HfIrFeB2 (I-4m2) was studied in LDA, where its cell volume per atom equals 10.9 Å³ per atom. Within PET-OMat-S (machine-learned potential), Fe3Co5Pd2 (P3m1) is found to have a Hill-averaged shear modulus GH of 45.25 GPa, an E_Hill of 112.0 GPa, a C11 of 136.2 GPa, a C12 of 51.58 GPa, a C13 of 17.80 GPa and a C33 of 195.8 GPa. Within rev-vdW-DF2, PdNS2F6 (Cmmm) is found to have a ΔHf of -0.92 eV/atom. LaRu2Ge (Cmcm) was studied in PET-MAD-S 1.6 (machine-learned potential), where its Hill-averaged shear modulus GH equals 40.45 GPa, its E_Hill equals 109.0 GPa, its polycrystalline Poisson's ratio ν (Hill average) equals 0.347, its polycrystalline P-wave velocity equals 4.468 km/s, its polycrystalline transverse sound velocity equals 2.161 km/s and its Debye temperature from elastic constants equals 267.2 K.